First-principles data

Task: estimate the MACE-MPA-0 (machine-learned potential) result for RuZn4 (I4/m).
Answer: C44 72.12 GPa, Poisson's ratio (Voigt–Reuss–Hill average) 0.350, polycrystalline longitudinal sound velocity 4.014 km/s, polycrystalline shear wave velocity 1.927 km/s and Debye temperature from elastic constants 267.1 K

Q: What does BEEF-vdW give for Au substituting for Ta in M-type GdTaO4 (C2/c) (1 in 4)?
A: The net magnetic moment of the simulation cell (spin only) is 28 μ_B and the maximum local spin moment is 6.757 μ_B.

Task: estimate the v2-sregTM result for Pd4NiIn5 (P4/mmm, #123).
Answer: density of states within about 0.2 eV of the Fermi energy 0.351 states/eV per atom

Task: estimate the DFT-HSE06 result for the (11-20) surface of Y2SSeH2 (P-3m1) (3.8 Å film).
Answer: electron affinity 4.00 eV

Task: estimate the HSE06+D3(BJ) result for a Te-on-S substitution (Te_S) in Ag2Bi2O2SSe (P4mm, #99) (1 in 4) (remark: doubtful: it includes the strain energy of another functional's geometry).
Answer: ΔE_sub 0.69 eV

Q: What does PBEsol+D3(BJ) give for Si3GeS4 (Cm, #8) (remark: doubtful: it includes the strain energy of another functional's geometry)?
A: The ΔH_mix relative to SiS (Cmc21) and GeS (Cmc21) is 2.361 meV/atom.

Task: estimate the TM result for the (0 1 0) surface plane of La4Br5Cl (C2/m, #12) (4.0 Å film).
Answer: electron affinity 2.29 eV

Task: estimate the CHGNet 0.3.0 (machine-learned potential) result for Ca2Ta25C27 (R-3m, #166) (far pair).
Answer: binding energy Eb of the defect pair (negative for attraction) 0.093 eV

Task: estimate the SG4 result for a neutral B interstitial in Pt2Cu3Al4 (P2/m) (36-atom cell, from the pure elements) (remark: doubtful: it includes the strain energy of another functional's geometry).
Answer: defect formation enthalpy ΔHf 0.50 eV

Q: What does DFT-HSE06 give for a neutral vacant Bi site (Va_Bi) in YIrBi (P31m, #157) (27-atom cell, from the pure elements) (remark: doubtful: it includes the strain energy of another functional's geometry)?
A: The defect formation enthalpy ΔHf is 2.36 eV.

Q: What does vdW-DF2 give for the (0 0 1) surface plane of CrBr2 (P4_2/mnm, #136) (5.6 Å film)?
A: The maximum local spin moment is 3.886 μ_B.

Q: What does r2SCAN+D3(BJ) give for the (11-20) surface plane of Ca2NCl (P6_3/mmc, #194) (9.0 Å film) (remark: doubtful: it includes the strain energy of another functional's geometry)?
A: The surface formation energy is 1.21 J/m².

Q: What does r2SCAN+SOC give for the (100) surface of Ta4In (C2/m) (13.5 Å film)?
A: The work function is 4.26 eV.

Q: What does DFT-PBEsol give for a Co-on-Pd substitution (Co_Pd) (next to 6 Hg and 3 La) in LaPdHg (P31m, #157) (1 in 9)?
A: The ΔE_sub is 1.67 eV.

Q: What does DFT-r2SCAN give for the (0 1 0) surface plane of La3Co2Ge4 (C2/m, #12) (6.2 Å film) (remark: doubtful: it includes the strain energy of another functional's geometry)?
A: The surface formation energy is 1.33 J/m².

Task: estimate the rVV10 result for W2Sn2Te3S5 (P1, #1) (remark: doubtful: the cells may differ in a second way, such as a distortion that only some of them made, so their differences needn't come from the stated change).
Answer: bulk modulus K 27 GPa

Task: estimate the r2SCAN+SOC result for the (311) surface of Pd (Fm-3m) (5.8 Å film).
Answer: density of states within about 0.2 eV of the Fermi energy 1.994 states/eV per atom

Q: What does DFT (LDA) give for Fe3Ga2Ge4 (Cmcm, #63)?
A: The density of states within about 0.4 eV of the Fermi energy is 0.610 states/eV per atom and the spin polarisation in the vicinity of the Fermi level is -2.62 %.

Task: estimate the DFT-PBEsol result for K4Ag3AuC8 (Fmmm, #69) (remark: doubtful).
Answer: hole effective mass (harmonic mean over directions) 1.941 m₀

Q: What does DFT-PBEsol give for a neutral Al-on-In antisite defect (Al_In) (site 7 of 7) in In7AlP6As2 (R3m, #160) (48-atom cell, from the pure elements)?
A: The defect formation enthalpy ΔHf is -0.66 eV.

Task: estimate the DFT-r2SCAN result for a Bi-on-Se substitution (Bi_Se) in a sheet of Ga2SeS (1 in 8).
Answer: ΔE_sub 2.64 eV

Task: estimate the DFT-PBEsol result for a neutral vacant Zn site (Va_Zn) in Ca4ZnAl (P4/mmm, #123) (24-atom cell, from the pure elements).
Answer: defect formation enthalpy ΔHf 1.02 eV

Task: estimate the DFT (LDA) result for BeCdSnSiP4 (I-4, #82) (remark: doubtful: it includes the strain energy of another functional's geometry).
Answer: ΔH_mix relative to BeCdSn2P4 (I-4) and BeCdSi2P4 (I-4) 26.37 meV/atom

Task: estimate the PET-OMat-S (machine-learned potential) result for the (0 1 0) surface plane of Fe5Sn (C2/m, #12) (8.2 Å film).
Answer: surface formation energy 1.82 J/m²